compound	system	functional	remark	result
the transition state for diffusion of C into the Al-terminated RuAl(100) surface	1.4 C atoms/nm², between its most stable site up to 2.15 Å deep and that 2.15 to 4.3 Å deep	rev-vdW-DF2	-	lower frequency of the two C modes orthogonal to the reaction coordinate in a rigid host 483 1/cm; higher of the two C vibrational frequencies perpendicular to the path (host atoms fixed) 841 1/cm
subsurface carbon occupying an interstitial position in Si-terminated NiSi2(111)	C coverage of 2.0 atoms/nm², most favorable site 2.58 to 5.16 Å beneath the surface	rev-vdW-DF2	a whole plane shifted sideways, so it may depend on the slab's size	smallest of the three carbon vibration frequencies in the rigid-lattice approximation 421 1/cm; second lowest of the three C normal-mode frequencies in a rigid host 689 1/cm; highest of three vibrational eigenfrequencies with only the C atom free to move 775 1/cm
C(ads) on the Rh (110) facet	carbon coverage of 1.6 nm⁻², most stable position	rev-vdW-DF2	-	smallest of the three carbon vibration frequencies in the rigid-lattice approximation 386 1/cm; second lowest of the three C normal-mode frequencies in a rigid host 454 1/cm; highest of three vibrational eigenfrequencies with only the C atom free to move 654 1/cm
the transition state for diffusion of C into the stepped Ir(211) surface	1.4 C atoms/nm², between its most stable site up to 2.15 Å deep and that 2.15 to 4.3 Å deep	rev-vdW-DF2	-	lower frequency of the two C modes orthogonal to the reaction coordinate in a rigid host 803 1/cm; higher of the two C vibrational frequencies perpendicular to the path (host atoms fixed) 894 1/cm